Simulation summary

We ran GGA-PBEsol on Ni adatom on Ni(1 ML)/Cu(100), pseudomorphic (remark: not checked against measurements; the added element's arrangement is assumed) and found that its hopping diffusion barrier in the easiest direction is 1.010 eV and its barrier for exchange with a surface atom is 0.444 eV.